Simulation summary

At the MS-B86bl level, Ca3FeCu2O6 (calcium iron copper oxide) in C2/m (remark: doubtful: it includes the strain energy of another functional's geometry) shows an energy of mixing from CaCuO2 and CaFeO2 in the P4/mmm structure of -41.33 meV/atom.